Calculated properties

r²SCAN run on triclinic In3Ga3P2SbAs3 (space group #1) finished: electron band mass = 0.04 m0
r²SCAN run on tetragonal Sr2SbBr (space group #141) (remark: doubtful) finished: electron band mass = 0.40 m0
r²SCAN run on Ag2HgO4 (space group I41/a) finished: electron band mass = 2.18 m0
HISS run on Zn3STe2 (space group Imm2) finished: electron band mass = 0.16 m0
HSE06 run on tetragonal ordered Cs0.5K0.5MgAs (space group #99) finished: electron band mass = 0.17 m0
LDA run on RbCdInI4Br2 (space group C2) (remark: doubtful: it relaxed to a cell whose proportions differ from the given one's by over 8%) finished: electron band mass = 0.44 m0
AM05 run on tetragonal SrSe3 (space group #113) finished: electron band mass = 0.53 m0
r²SCAN run on monoclinic ScSb5Se3Te6 (space group #8) finished: electron band mass = 0.24 m0
r²SCAN run on BaSnS3 (space group C2/m) (remark: doubtful) finished: electron band mass = 0.40 m0
HSEsol run on monoclinic ordered W0.5Mo0.5S2 (space group #7), nanosheet, 2-layer-thick film finished: electron band mass = 0.36 m0
LDA run on orthorhombic B4P3N (space group #44) finished: electron band mass = 0.38 m0
PBEsol run on tetragonal K2NaNbSe4 (space group #121) finished: electron band mass = 0.80 m0
LDA run on Mo5S3Se7 (space group Cm), sheet, 2 layers finished: electron band mass = 0.51 m0
GLLB-SC run on Mg2Cd4S4TeSe (space group Cm) finished: electron band mass = 0.20 m0
LDA run on triclinic NbSe2IBr (space group #2), nanosheet, layer number N = 1 finished: electron band mass = 0.85 m0
HISS run on BaMgAsH (space group P3m1) (remark: doubtful) finished: electron band mass = 0.35 m0